DFT results

Crystal & Symmetry & Method & Remark & Formation energy from the elements [eV/atom] \\
\hline
Hg$_2$SnGeAs$_2$P$_2$ & C2 & AM05 & doubtful: it includes the strain energy of another functional's geometry & -0.09 \\